MACE-MPA-0 (machine-learned potential) run on V₆Mo₅Ir in Immm, neutral Mo-on-vanadium antisite defect (8-fold site), 24 atoms per supercell, pure elements as reference finished: defect formation enthalpy ΔHf = 0.41 eV